Computed values

DFT-r2SCAN predicts that an In atom (bonded to 5 O; 2.87 Å from the defect) at interstitial H (charge -1; as H on metal; nearest metals Zn at 1.6 Å, Zn at 1.7 Å, In at 2.9 Å, In at 3.3 Å and Zn at 3.6 Å) in In-Zn-O in the amorphous phase (In:Zn at. ratio 2:1) (remark: not checked against measurements; a learned potential made the glass; usually not the lowest form at this charge; includes a lasting rearrangement of the glass; without the cell's charged background, about 0.2 eV higher per unit of positive charge; with the core hole its sign may differ) has an initial-state In 1s binding-energy shift (relative to its element's mean in the defect-free film) of 0.34 eV and an initial-state In 1s binding-energy shift (relative to the same atom without the defect) of 0.40 eV.